With HSE06-D3(BJ)//r²SCAN+rVV10 with a ωB97M-V cluster correction, we obtain for the etch step (*O)2SiCl2 + HCl(g) + H2O(g) → (*O)SiCl3 + *OH + H2O(g) (HCl breaking the Si-O back bond, with H2O as the proton's relay) on α-quartz SiO2(0001) with 9.7 geminal silanols per nm² (1.44 nm² cell) (remark: r2SCAN+rVV10 missed its lab check on barriers; a lower path may exist) a transition state energy E_TS referenced to the free reactants of 1.30 eV and a transition-state energy relative to the adsorbed products of 1.24 eV.
Calculations on O_i near the SiO₂/GaN interface, both polar faces of GaN (3.0 Å into the GaN from interface 1, the Ga face, (0001), of GaN against SiO2, bonded to 4 Ga at charge +2, bonded to 3 Ga + 1 N at charge 0) with r²SCAN (remark: one site in one model; shallow levels aren't counted; includes a wider rearrangement of the stack; the defect moves or rebonds away from this site) yield a stable charge state q at E_F = E_V (GaN) of 2 e and a favored charge state under n-type-limit conditions, E_F = E_C of GaN of 0.00 e.
With detailed balance with unit sticking on optB88-vdW//rev-vdW-DF2, we obtain for the SiH₃Br/HfSi(210) adsorption system (Si-terminated surface, crystal axes chosen so that b < c < a) (remark: the same calculation in rev-vdW-DF2 missed its lab check on binding energies; some starts fell apart, so it may be short-lived) a log10 of the desorption rate constant in s⁻¹ at 200 °C of -0.8, a log10 of the desorption rate constant in s⁻¹ at 300 °C of 2.2 and a log10 of the desorption rate constant in s⁻¹ at 400 °C of 4.3.
With LAK on r²SCAN geometries, we obtain for SiGe:Be (F-43m, N_Be = 3.7×10²⁰ cm⁻³, 1.56% of Si sites) (ordered alloy phase, periodic dopants in the neutral charge state, undoped r2SCAN lattice vectors, spin-orbit effects omitted) (remark: the same calculation in HSE06 missed its lab check) a theoretical ΔE_g on doping (host-like band edges) of -0.080 eV.
Calculations on gaseous ZnEt(OH) (name: ethyl(hydroxo)zinc) with G0W0@ωB97X-D3(BJ)//ωB97X-D3(BJ) yield an ionisation energy of occupied level 1, counted from the highest, degenerate levels grouped of 10.1 eV.
Calculations on one boron atom captured by a single vacancy in niobium in Im3̄m with PBEsol on rescaled r²SCAN geometries (remark: not checked against measurements) yield a base-10 logarithm of the number of vacancies per host atom needed to bind half of the boron atoms at 100 °C of -24.8, a base-10 logarithm of the number of vacancies per host atom needed to bind half of the boron atoms at 400 °C of -14.6 and a base-10 logarithm of the number of vacancies per host atom needed to bind half of the boron atoms at 800 °C of -9.9.
With binary-encounter-Bethe (BEB) theory on G0W0 levels//ωB97X-D3(BJ), we obtain for gaseous BF3(SMe2) (name: (dimethyl sulfide)trifluoroboron) (remark: not checked against measurements) a Maxwellian electron-impact ionization rate coefficient at T_e = 2 eV of 1.2e-16 m³/s, a Maxwellian electron-impact ionization rate coefficient at T_e = 3 eV of 1.3e-15 m³/s, a Maxwellian electron-impact ionization rate coefficient at T_e = 5 eV of 1.2e-14 m³/s and a Maxwellian electron-impact ionization rate coefficient at T_e = 10 eV of 7.6e-14 m³/s.
Calculations on CF2 adsorbed on bare diamond(100), with symmetric dimers (2×1) (coverage 0.99 per nm², intact) with r²SCAN+rVV10 (remark: a lower magnetic state wasn't used) yield a deformation energy of the substrate of 1.05 eV, an adsorbate distortion energy of 0.07 eV, an interaction energy (E_int) of the distorted fragments, adsorbate and surface of -4.87 eV, a nonlocal correlation contribution to the adsorption energy (dispersion) of -0.21 eV, a change in zero-point vibrational energy on adsorption of 0.14 eV and a highest adsorbate harmonic frequency of 1351 1/cm.
Calculations on gaseous PH(NEtMe)2 (name: bis(ethylmethylamino)phosphine) with binary-encounter-Bethe (BEB) theory on G0W0 levels//ωB97X-D3(BJ) (remark: not checked against measurements) yield a total electron ionization cross section at 70 eV of 27.1 Å², a total electron ionization cross section at 100 eV of 26.2 Å², a total electron ionization cross section at 200 eV of 20.5 Å², a total electron ionization cross section at 500 eV of 11.9 Å² and a total electron ionization cross section at 1000 eV of 7.17 Å².
With r²SCAN-D4//ωB97X-D3(BJ), we obtain for the gas-phase dissociative electron attachment e⁻ + Y(OH)(OiPr)2 → Y(OiPr)2⁻ + OH (remark: not checked against measurements) a 0 K thermochemical limit for the reaction of 4.44 eV.
Calculations on the aqueous cleavage of the Hf-N bond of Hf(OH)3-NH2 (a cluster model of the oxidised surface of a nitride of Hf) by acid hydrolysis with H3O⁺ (3 further explicit waters, etchant at 1 mol/L, hydrolysis) with r²SCAN-D4/SMD//B3LYP-D4 (remark: this method missed its lab check; the change with temperature is unreliable; the metal has fewer neighbors than in many solids, so may react far more easily than its film; the metal may hold too few waters; ωB97M-V's barriers on metals are below measured ones) yield a per-bond log10 TST rate (rate in s⁻¹) for 1 M etchant at T = 80 °C of 6.4 and a per-bond log10 TST rate (rate in s⁻¹) for 1 M etchant at T = 160 °C of 7.6.
With rev-vdW-DF2 on r²SCAN+rVV10 geometries, we obtain for the reaction Zr-O + HBr → Zr-Br + H-O of one molecule with one Zr-O bond in non-crystalline Zr₂Al₂O₇ (one reaction site selected for a low transition state, bond length 2.03 Å, 7 O on the attacked Zr, 1 Al and 2 Zr on the leaving O, angles to that bond at O of 104° and 129°) (remark: the same calculation in r2SCAN+rVV10 missed its lab check on reaction energies; a learned potential made the glass; other bonds change too; the search is unsure in glasses with a metal; the molecule falls apart with no barrier; the attacked bond doesn't fully break) a ΔE_rxn (vs. free molecule + empty glass, negative = favourable) of 0.60 eV.
With HSE06, we obtain for H interstitial near the Ge(001) interface with Al₂O₃ (0.7 Å into the amorphous Al2O3 from interface 1, the upper (001) face of Ge against Al2O3, bonded to 1 O at charge +1, bonded to 1 O at charge -1) (remark: one site in one model; one charge is only metastable; includes a wider rearrangement of the stack; the H stays a proton, with its electrons on the stack's own atoms; its depth differs with its charge; this method missed its lab check) a trap energy E_T − E_V for the +1/0 transition, referenced to the Ge valence band of 1.89 eV, an E_c − E(+1/0), Ge of -1.23 eV, an E(+1/0) − E_V, with E_V of amorphous Al₂O₃ of 4.17 eV, a depth of the (+1/0) defect level below the conduction band edge of amorphous Al₂O₃ of 1.27 eV, a trap energy E_T − E_V for the 0/-1 transition, referenced to the Ge valence band of -1.10 eV and an E_c − E(0/-1), Ge of 1.76 eV.
Calculations on the phosphorus atom adsorbed on the (100) surface of iridium (P at its most stable site, 1.7 atoms/nm²) with rev-vdW-DF2 (remark: the real surface reconstructs, unlike this one; not fully relaxed) yield a P local vibrational mode (LVM) frequency, lowest of three, host frozen of 234 1/cm, a median of the three phosphorus vibration frequencies in the rigid-lattice approximation of 235 1/cm and a highest of three vibrational eigenfrequencies with only the P atom free to move of 290 1/cm.
With r²SCAN + T-matrix and Boltzmann transport, we obtain for Mg at an interstitial site (Mgᵢ) in aluminum nitride (uncharged defects, concentration 1×10^20 cm^-3) (remark: this method missed its lab check) an average phonon-defect scattering rate at 2 THz of 1.2 ns⁻¹, an average phonon-defect scattering rate at 3 THz of 9.6 ns⁻¹, an average phonon-defect scattering rate at 4 THz of 130 ns⁻¹, an average phonon-defect scattering rate at 6 THz of 240 ns⁻¹, an average phonon-defect scattering rate at 8 THz of 210 ns⁻¹ and an average phonon-defect scattering rate at 12 THz of 240 ns⁻¹.
Calculations on an ordered monolayer of the carboxylic acid C7H5F9O2 (R-COOH → RCOO* + H*, R = 1H,1H,2H,2H-perfluorohexyl, H* on a surface anion) on bare (1̄11)-oriented monoclinic ZrO₂ surface (surface density 3.38 molecules per nm², 3 in each cell) with BEEF-vdW on rev-vdW-DF2 geometries (remark: this kind of calculation missed its lab check; such changes were mostly too negative) yield a work function change upon coating (vacuum level shift, no band bending) of 0.27 eV.
With r²SCAN+rVV10, we obtain for the reaction Si2Cl6 → SiCl3* + SiCl3* (dissociative adsorption; SiCl3 = trichlorosilyl) on clean monoclinic HfO₂ (1̄11) surface (lateral cell size 1.31 nm²) an energy of the slab's highest occupied state with respect to vacuum prior to reaction of -6.86 eV, a vacuum-referenced LUMO level of the slab prior to the reaction of -2.34 eV, a vacuum-referenced highest occupied level of the reacted slab once any volatile product has desorbed of -2.99 eV and an E_LUMO of the reacted slab vs. vacuum (any gas-phase product removed) of -2.41 eV.
With HSE06 on r²SCAN geometries, we obtain for an O atom (bonded to 2 In, 1 Ga and 1 Zn; 3.63 Å from the defect) at interstitial H (charge +1; as a hydroxyl; nearest metals Ga at 2.4 Å, In at 2.5 Å, Zn at 2.6 Å, Zn at 2.7 Å and In at 3.2 Å) in amorphous In-Ga-Zn oxide (In:Ga:Zn = 2:1:3) (remark: such values missed their lab check; a learned potential made the glass; includes a lasting rearrangement of the glass) a ¹⁷O quadrupole coupling constant (C_Q) of 2.46 MHz.
With LDA, we obtain for the polar orthorhombic Pca21 phase of ZrO₂ codoped with nitrogen on 3.12% and chlorine on 3.12% of the anion sites (homogeneous switching, Pca2_1 → Pbcm → Pca2_1 with O crossing the cation planes, stress-free Zr₃₂O₆₀N₂Cl₂ cell) (remark: the same calculation in r2SCAN+rVV10 missed its lab check; real films switch at far lower fields) a forward-switching intrinsic E_c, from the steepest gradient of the energy–polarization path of 14.1 MV/cm and an intrinsic E_c from the steepest slope of the path (backward) of 13.9 MV/cm.
Calculations on a Cl–Zr defect pair (Cl_O–Zr_Al) in sapphire (alumina) (charge +1, spin 1/2, about C1 symmetry, nucleus: Al with 5 O at 1.77 to 2.03 Å and 1 Cl at 2.13 Å, 4.09 Å from the atom with the most spin) with DD-PBE0 on HSE06 geometries yield a Voronoi spin population of the atom of 0.009 electrons.
Calculations on h-BN-like Al₀.₆₇Sc₀.₃₃N with 16.7% Y substitution on the cation sublattice, layers constrained to be planar (lattice-matched in plane to wurtzite (0001), biaxially strained by +3%, one SQS supercell (Al₂₄Sc₁₆Y₈N₄₈)) with LDA (remark: not checked against measurements) yield a cell length a of 3.494 Å and a c of 4.435 Å.
Calculations on SiH₃CH₃ adsorbed on the Si-terminated C54-TiSi₂(111) surface precovered with 8.8 Si atoms/nm² (lateral cell area: 1.36 nm²) with optB88-vdW//rev-vdW-DF2 (remark: the same calculation in rev-vdW-DF2 missed its lab check on clean surfaces) yield an adsorption energy E_ads (negative = bound) of -0.37 eV.
With transition-state theory on r²SCAN+rVV10, we obtain for the etch step (*Si)SiF3 + Br(g) → *Si• + SiBrF3(g) (Br• breaking the last Si-Si back bond; once the site has reacted with 2 F2) on Si(100)(2×1)-F, one F atop each dimer atom (A = 1.18 nm² per surface cell) (remark: this method missed its lab check on barriers; a barrierless path may exist; semilocal DFT tends to lower or remove radicals' barriers) a log10 of the rate coefficient in s⁻¹ for crossing the activation barrier from the adsorbed state, 25 °C of 7.2 and a log10 of the rate coefficient in s⁻¹ for crossing the activation barrier from the adsorbed state, 250 °C of 9.3.
Calculations on beryllium oxide in P6₃mc (wurtzite phase, under pure shear stress on the (0001) plane in the [21̄1̄0] direction) with PBEsol yield a true shear stress at a shear strain of 21% of 22.7 GPa, a true shear stress at a shear strain of 24.5% of 24.4 GPa, a true shear stress at a shear strain of 28% of 25.4 GPa, a true shear stress at a shear strain of 31.5% of 25.6 GPa, a true shear stress at a shear strain of 35% of 25.1 GPa and a true shear stress at a shear strain of 38.5% of 23.8 GPa.